Simulation summary

[r2SCAN+rVV10] SnVO3F (space group No. 4): calculated least direct gap = 0.79 eV
[DFT-r2SCAN] Cs5KAsI3 (space group P21/m): density = 3.54 g/cm³, energy above competing phases = 24 meV/atom, cohesive energy = 2.31 eV/atom
[DFT-HSE06] Na2ZrS3 (space group No. 12): net magnetic moment = 0.00 μB/atom
[r2SCAN+rVV10] Bi2PtO6 (space group No. 163): net magnetic moment = 0.00 μB/atom
[DFT-HSE06] Na3AlF6 (space group P21/c): calculated least direct gap = 9.43 eV
[r2SCAN+U] FeInO3 (space group No. 186): formation energy = -1.79 eV/atom
[r2SCAN+rVV10] Y2ScNi2Bi5 (space group No. 115): energy above competing phases = 25 meV/atom, states at Fermi level = 0.36 per eV per atom
[r2SCAN+U] NiO2 (space group No. 58): calculated least direct gap = 3.03 eV
[DFT-r2SCAN] δ-AlO(OH) (space group No. 31): formation energy = -2.47 eV/atom; vs measured: AlO(OH) (boehmite, Cmcm): formation enthalpy -996.4 kJ/mol (298.15 K)
[r2SCAN+rVV10] AuCAs (space group Pm): volume = 16.4 Å³/atom
[r2SCAN+rVV10] GeSbBr8 (space group No. 2): largest atomic moment = 0.16 μB, magnetisation = 0.00 T
[DFT-r2SCAN] TiC6(0001) (space group No. 166): surface energy = 0.94 J/m2